* reactant complex of the gas-phase ligand exchange Nb(N(CH3)2)5 + AlH(CH3)2 → NbH(N(CH3)2)4 + Al(N(CH3)2)(CH3)2, multiplicity: singlet: ωB97X-D3(BJ) Al-N distance (bond that the reaction forms) 1.93 Å, Al-N Mayer bond order (bond that the reaction forms) 0.60
* transition state of neutral hydrolysis of the Al-N bond in Al(NH2)2(NH3)-NHAl(NH2)2(NH3) (AlN cluster) in aqueous solution, 3 further explicit waters, in pure water, hydrolysis; at this point: Al-N breaks: B3LYP-D4/C-PCM Al-N distance (bond to the leaving group) 2.856 Å, magnitude of the imaginary frequency 171 cm-1